Compound, Case, Theory, Average Sn–N bond length [Å], min. intermol. H-H dist. [Å], Nearest C–H distance between neighboring molecules [Å], min. intermol. C-C dist. [Å], Nearest Sn–C distance between neighboring molecules [Å]
Sn(C14H22N2) in the solid state, "molecular crystal, space group Cmcm, 2 formula units per primitive cell", rev-vdW-DF2, 2.120, 2.13, 2.90, 3.90, 3.50